Calculated properties

1. silicon dangling bond backed by two Si and one O near the interface of SiO2 on Si0.75Ge0.25(001) biaxially strained to Si, depth in Si0.75Ge0.25 = 0.8 Å, relative to interface 2: r²SCAN (remark: one site in one model; the same calculation in HSE06 failed its lab check on Si and SiC) U_eff (q = 0) 0.83 eV
2. H_i near the interface of nitrided SiO2 with polar-face 4H-SiC, in amorphous SiO2, 1.1 Å from interface 1 (nitrided SiO2 on Si-face 4H-SiC(0001)), bonded to 1 C for q = +2 and 1 Si for q = -1: TASK (remark: one site in one model; the same calculation in HSE06 missed its lab check) U_eff (q = 0) -0.03 eV
3. O interstitial in amorphous Ga2O3, at a site where it rests at charge 0 as a peroxide ion, with O bonded to Ga at 2.14 Å, Ga at 2.16 Å, and O bonded to Ga at 1.84 Å: DD-PBE0 (remark: a learned potential made the glass; not checked against measurements, and a related check on crystals missed; a single hole may be bound too weakly; one site in one model) effective Hubbard correlation energy U of the defect -1.02 eV
4. interstitial O in amorphous In-Ga-Zn-O with an In:Ga:Zn atomic ratio of 1:3:6, at a site where it rests at charge 0 as a peroxide ion, with O bonded to Ga at 1.93 Å, Ga at 1.95 Å, and O bonded to Zn at 1.97 Å, Zn at 2.05 Å: HISS (remark: a learned potential made the glass; not checked against measurements, and a related check on crystals missed; a single hole may be bound too weakly; one site in one model; includes a lasting rearrangement of the glass) effective Hubbard correlation energy U of the defect -0.03 eV
5. nitrogen incorporated in place of oxygen in a low-density amorphous InGaZnO4 network (mass density 5.53 g/cm³), at an O site with original In–O bond lengths of 2.13, 2.16, 2.22 and 2.34 Å: HISS (remark: a learned potential made the glass; not checked against measurements, and a related check on crystals missed; a single hole may be bound too weakly; one site in one model) effective Hubbard correlation energy U of the defect 0.29 eV
6. interstitial hydrogen near the interface between amorphous Al2O3 and the underlying amorphous In3GaZn2O8, depth of 3.2 Å in amorphous Al2O3 from interface 1, 1 O neighbor(s) in charge state +1, 2 Al and 1 Zn neighbor(s) in charge state -1: TASK (remark: one site in one model; its depth differs with its charge; the same calculation in HSE06 missed its lab check) U_eff (q = 0) -3.57 eV
7. interstitial O2 in a-InGaZnO with In:Ga:Zn = 4:2:3, site: beside a void, form at q = 0: triplet O2, metal bonds: none on the first O, In at 2.58 Å on the second O: HSE06 (relaxed in HSE06) (remark: a learned potential made the glass; not checked against measurements, and a related check on crystals missed; one site in one model) effective Hubbard correlation energy U of the defect 0.24 eV
8. interstitial O2 molecule in a-InGaO with In:Ga = 1:2, next to a cavity, relaxed structure at charge 0: triplet O2 bound to In through one O at 2.48 Å, second O not metal-bound: HISS (remark: a learned potential made the glass; not checked against measurements, and a related check on crystals missed; one site in one model) effective Hubbard correlation energy U of the defect 0.09 eV
9. an N vacancy near the interface of SiO2 on Si3N4, 3.6 Å into the amorphous Si3N4 from interface 2, at a site bonded to 3 Si: HISS (remark: one site in one model; the same calculation in HSE06 missed its lab check) U_eff (q = -1) 0.81 eV
10. an O vacancy near the interface of SiO2 on Si(110), 5.5 Å into the amorphous SiO2 from interface 2, at a site bonded to 2 Si: HSE (remark: one site in one model; not converged with the cell's size; this method missed its lab check) U_eff (q = +1) -1.16 eV
11. interstitial O2 molecule in a-GaZnO with Ga:Zn = 1:2, at the edge of a void, where it stays an S = 1 O2 molecule at net charge 0, neither O attached to a metal atom: HISS (remark: a learned potential made the glass; not checked against measurements, and a related check on crystals missed; one site in one model; includes a lasting rearrangement of the glass) effective Hubbard correlation energy U of the defect -0.22 eV
12. O-site N dopant in amorphous InGaZnO (In/Ga/Zn = 5/1/6), O site with Zn–O bonds of 2.02 and 2.24 Å and In–O bonds of 2.14 and 2.36 Å before substitution: HSE06 (relaxed in HSE06) (remark: a learned potential made the glass; not checked against measurements, and a related check on crystals missed; one site in one model) effective Hubbard correlation energy U of the defect -0.54 eV
13. substitutional W on an Hf site near the amorphous HfO2/amorphous InGa3Zn2O8 interface, interface 2, depth 0.6 Å into a-HfO2, 6 oxygen neighbors: TASK (remark: one site in one model; the same calculation in HSE06 missed its lab check) U_eff (q = +1) 0.58 eV
14. interstitial O near the interface of amorphous HfO2 on amorphous InGaZnO4, 0.5 Å into the amorphous HfO2 from interface 1, bonded to 1 O + 1 Zn at charge +2, bonded to 1 Hf + 1 In + 1 Zn at charge -2: HSE (remark: one site in one model; a broken-symmetry spin state; its depth differs with its charge; this method missed its lab check) U_eff (q = +1) 0.62 eV
15. an interstitial O2 molecule in amorphous In2O3, at a site beside a void where it rests at charge 0 as a triplet O2 molecule, with O bonded to no metal, and O bonded to no metal: HISS (remark: a learned potential made the glass; not checked against measurements, and a related check on crystals missed; one site in one model; includes a lasting rearrangement of the glass) effective Hubbard correlation energy U of the defect -0.33 eV
16. N on O's site in amorphous In-Ga-Zn oxide (In:Ga:Zn = 1:1:2), at an O site originally bonded to Zn at 1.98 Å, In at 2.11 Å, Zn at 2.13 Å, In at 2.21 Å: r²SCAN (remark: a learned potential made the glass; not checked against measurements, and a related check on crystals missed; a single hole may be bound too weakly; one site in one model) effective Hubbard correlation energy U of the defect -0.07 eV
17. a Ga vacancy near the interface of Al2O3 on GaN(0001), 6.1 Å into the GaN from interface 1, the Ga face, (0001), of GaN against Al2O3, at a site bonded to 4 N: r²SCAN (remark: one site in one model; the same calculation in HSE06 missed its lab check) U_eff (q = -1) 0.37 eV
18. peroxide O-O dimer (self-trapped holes, defect charge +2) in amorphous In-Ga-O (3:1 In:Ga), located within a few Å of an O atom contributing to the VBM, whose bonds to In were originally 2.05, 2.14 and 2.19 Å long: HSE (remark: a learned potential made the glass; not checked against measurements, and a related check on crystals missed; a single hole may be bound too weakly; one site in one model; a lower form of another sort isn't counted) effective Hubbard correlation energy U of the defect -1.79 eV
19. an O vacancy near the interface of amorphous SiO2 on amorphous InGaZnO4, 3.2 Å into the amorphous SiO2 from interface 1, at a site bonded to 2 Si: r²SCAN (remark: one site in one model; includes a wider rearrangement of the stack; not converged with the cell's size; the same calculation in HSE06 missed its lab check) U_eff (q = +1) -3.62 eV
20. interstitial H near the interface of h-BN on monolayer MoS2, 3.6 Å into the h-BN from interface 2, bonded to 1 N at charge +1, bonded to 2 B at charge -1: r2SCAN+rVV10 (remark: one site in one model; includes a wider rearrangement of the stack; not converged with the cell's size; the same calculation in HSE06 missed its lab check) U_eff (q = 0) -1.29 eV
21. interstitial O2 molecule in a-InGaO with In:Ga = 1:1, at the edge of a void, where it stays an S = 1 O2 molecule at net charge 0, neither O attached to a metal atom: DD-PBE0 (remark: a learned potential made the glass; not checked against measurements, and a related check on crystals missed; one site in one model) effective Hubbard correlation energy U of the defect 0.05 eV
22. interstitial O in amorphous In-Ga-Zn oxide (In:Ga:Zn = 10:1:1), at a site where it rests at charge 0 as a peroxide ion, with O bonded to In at 2.28 Å, In at 2.28 Å, and O bonded to Ga at 1.92 Å, In at 2.23 Å, In at 2.60 Å: DD-PBE0 (remark: a learned potential made the glass; not checked against measurements, and a related check on crystals missed; a single hole may be bound too weakly; one site in one model; includes a lasting rearrangement of the glass) effective Hubbard correlation energy U of the defect -0.58 eV
23. interstitial H at the interface between SiO2 and Si0.5Ge0.5(001) strained to the Si lattice, 5.6 Å from interface 1 in a-SiO2, bonded to 1 O for q = +1 and to 1 Si for q = -1: TASK (remark: one site in one model; its depth differs with its charge; the same calculation in HSE06 missed its lab check) U_eff (q = 0) -1.44 eV
24. Si DB with three Si nearest neighbours near the interface of Si(001)/SiO2/Al2O3, 0.5 Å deep in Si, interface 1, top SiO2/Si(001) interface: TASK (remark: one site in one model; the same calculation in HSE06 failed its lab check) U_eff (q = 0) 0.92 eV
25. O vacancy near the interface of HfO2/SiO2 on Si(001), depth 0.9 Å in a-SiO2 from interface 4, the lower face of Si(001), with 2 Si nearest neighbours: TASK (remark: one site in one model; not converged with the cell's size; the same calculation in HSE06 missed its lab check) U_eff (q = +1) -1.30 eV
26. interstitial O in amorphous In-Ga-Zn-O with an In:Ga:Zn atomic ratio of 2:1:2, at a site where it rests at charge 0 as a peroxide ion, with O bonded to Ga at 2.12 Å, In at 2.23 Å, and O bonded to Ga at 1.94 Å, Zn at 1.97 Å: DD-PBE0 (remark: a learned potential made the glass; not checked against measurements, and a related check on crystals missed; a single hole may be bound too weakly; one site in one model) effective Hubbard correlation energy U of the defect -0.86 eV
27. O-site N dopant in amorphous InGaZnO (In/Ga/Zn = 1/1/4), on a fourfold-coordinated O site with Ga (1.84, 1.88 Å) and Zn (2.02, 2.25 Å) neighbors in the defect-free host: HSE06 (relaxed in HSE06) (remark: a learned potential made the glass; not checked against measurements, and a related check on crystals missed; one site in one model; includes a lasting rearrangement of the glass) effective Hubbard correlation energy U of the defect -0.62 eV
28. interstitial O in amorphous In-Ga-Zn-O with an In:Ga:Zn atomic ratio of 3:1:1, site forming a peroxide in charge state 0, one O bonded to Ga (1.89 Å) and In (2.23 Å), the other to Zn (2.03 Å) and In (2.24 Å): HISS (remark: a learned potential made the glass; not checked against measurements, and a related check on crystals missed; a single hole may be bound too weakly; one site in one model) effective Hubbard correlation energy U of the defect -1.43 eV
29. interstitial hydrogen near the interface between amorphous ZrO2 and the underlying amorphous Al2O3, 0.6 Å from interface 1 in a-Al2O3, bonded to 1 O for q = +1 and to 2 Zr for q = -1: TASK (remark: one site in one model; the same calculation in HSE06 missed its lab check) U_eff (q = 0) -3.56 eV
30. N on O's site in amorphous Ga-Zn oxide (Ga:Zn = 1:5), at an O site originally bonded to Zn at 1.85 Å, Zn at 1.94 Å, Zn at 2.02 Å, Zn at 2.44 Å: HSE (remark: a learned potential made the glass; not checked against measurements, and a related check on crystals missed; a single hole may be bound too weakly; one site in one model; includes a lasting rearrangement of the glass) effective Hubbard correlation energy U of the defect -0.03 eV
31. interstitial hydrogen near the interface between amorphous Al2O3 and the underlying amorphous InGa3Zn2O8, depth of 1.3 Å in amorphous InGa3Zn2O8 from interface 2, 1 O neighbor(s) in charge state +1, 1 Ga and 1 In neighbor(s) in charge state -1: HISS (remark: one site in one model; not converged with the cell's size; its depth differs with its charge; the same calculation in HSE06 missed its lab check) U_eff (q = 0) -3.68 eV
32. an O vacancy near the interface of HfO2 on Si(001), 3.8 Å into the amorphous HfO2 from interface 1, the upper (001) face of Si against HfO2, at a site bonded to 4 Hf: HSE (remark: one site in one model; not converged with the cell's size; a lower structure may be missing; this method missed its lab check) U_eff (q = +1) -0.21 eV